Simulation summary

[the study of adsorption in BEEF-vdW (on RPBE's structures)] (110)-oriented CaPtSi surface (P213), slab: large: standard deviation σ_BEEF of the binding energy of adsorbed CO = 0.17 eV
[the study of adsorption in BEEF-vdW (on RPBE's structures)] (001)-oriented Al7B16Ga5Mo16 surface (Cmm2), slab: large: standard deviation σ_BEEF of the binding energy of adsorbed CO = 0.15 eV
[the study of adsorption in BEEF-vdW (on RPBE's structures)] (0001)-oriented In3Te2 surface (P-3m1): standard deviation σ_BEEF of the binding energy of adsorbed CO = 0.06 eV, standard deviation σ_BEEF of the binding energy of adsorbed COOH = 0.18 eV, BEEF-vdW ensemble standard deviation of E_ads(CO) − E_ads(COOH) = 0.14 eV
[the study of adsorption in BEEF-vdW (on RPBE's structures)] CsRuIrAs2 (I-4m2), (001) surface, slab: large: standard deviation σ_BEEF of the binding energy of adsorbed CO = 0.12 eV